Q: What does PBE+D3(BJ) give for MoS4V (No. 187)?
A: The net moment is 0.1 μB/atom.

Task: estimate the vdW-DF2 result for AlN (Fm-3m).
Answer: bulk modulus 221 GPa
Experimentally, it has a bulk modulus of 221 GPa (rock-salt, high-pressure phase, zero-pressure value, energy-dispersive XRD).